Simulation summary

PBE gives the (11-20) CSi3 surface (R3m) (6.8 Å film) a mean distance to the nearest neighbour of 1.992 Å, a distance between the film's outermost nuclei of 6.535 Å and a shortest distance between two atoms of 1.845 Å.
PBE gives the (010) TiTaAgAl3 surface (Amm2) (8.0 Å film) a mean distance to the nearest neighbour of 2.750 Å, a distance between the film's outermost nuclei of 6.341 Å and a shortest distance between two atoms of 2.685 Å.
PBE gives the (001) Mg2Cd surface (Cmcm) (12.6 Å film) a mean distance to the nearest neighbour of 3.078 Å, a distance between the film's outermost nuclei of 10.55 Å and a shortest distance between two atoms of 3.045 Å.
PBEsol predicts that the (11-20) SnGeSSe surface (R3m) (6.0 Å film) has a mean distance to the nearest neighbour of 2.481 Å, a distance between the film's outermost nuclei of 3.969 Å and a shortest distance between two atoms of 2.342 Å.
PBE predicts that an atomically thin sheet of ordered As2Se1.5S1.5 has a mean distance to the nearest neighbour of 2.333 Å, a height between the outermost atoms of 2.756 Å, a lattice constant b of 11.71 Å, a mean distance from S to its 2 nearest neighbours of 2.298 Å and a mean distance from Se to its 2 nearest neighbours of 2.442 Å.
PBEsol gives the (100) surface of AlSc4N5 (I4/m) (10.4 Å film) a mean distance to the nearest neighbour of 2.087 Å, a distance between the film's outermost nuclei of 9.802 Å and a shortest distance between two atoms of 1.966 Å.
PBEsol predicts that the (110) surface of PtSn4 (Ccce) (8.4 Å film) has a mean distance to the nearest neighbour of 2.690 Å, a distance between the film's outermost nuclei of 7.389 Å and a shortest distance between two atoms of 2.666 Å.
PBEsol predicts that the (100) BAlN2 surface (Pmn2_1) (4.2 Å film) has a mean distance to the nearest neighbour of 1.582 Å, a distance between the film's outermost nuclei of 3.074 Å and a shortest distance between two atoms of 1.438 Å.
r²SCAN gives an atomically thin sheet of BiSbSTe2 a mean distance to the nearest neighbour of 2.961 Å, a height between the outermost atoms of 6.979 Å, a lattice constant a of 4.214 Å, a lattice constant b of 7.322 Å and a mean distance from S to its 6 nearest neighbours of 2.979 Å.
rVV10 gives an atomically thin sheet of PbO (plumbous oxide) (P4/nmm) (1 layer) a mean distance to the nearest neighbour of 2.359 Å, a height between the outermost atoms of 2.436 Å and a lattice constant a of 4.040 Å.
PBE gives the (010) surface of Zr3TiN2 (Amm2) (3.8 Å film) a mean distance to the nearest neighbour of 2.150 Å, a distance between the film's outermost nuclei of 2.858 Å and a shortest distance between two atoms of 2.096 Å.
PBE predicts that the (010) TiTaSiGe surface (Cm) (5.3 Å film) has a mean distance to the nearest neighbour of 2.515 Å, a distance between the film's outermost nuclei of 4.017 Å and a shortest distance between two atoms of 2.440 Å.
PBEsol predicts that the (11-20) ScInAlN3 surface (P3m1) (4.7 Å film) has a mean distance to the nearest neighbour of 2.088 Å, a distance between the film's outermost nuclei of 3.421 Å and a shortest distance between two atoms of 1.952 Å.
PBE+D3(BJ) predicts that an atomically thin sheet of SbBr3 (antimony(III) bromide) (C2/m) (1 layer) has a mean distance to the nearest neighbour of 2.833 Å, a height between the outermost atoms of 3.305 Å and a lattice constant a of 7.002 Å.
PBE+D3(BJ) predicts that an atomically thin sheet of ReSSe (R3m) (2 layers) has a mean distance to the nearest neighbour of 2.442 Å, a height between the outermost atoms of 9.857 Å and a mean spacing of the layers of 6.439 Å.
PBEsol gives the (10-11) SrZn2Sb2 surface (P-3m1) (6.9 Å film) a mean distance to the nearest neighbour of 2.729 Å, a distance between the film's outermost nuclei of 6.829 Å and a shortest distance between two atoms of 2.561 Å.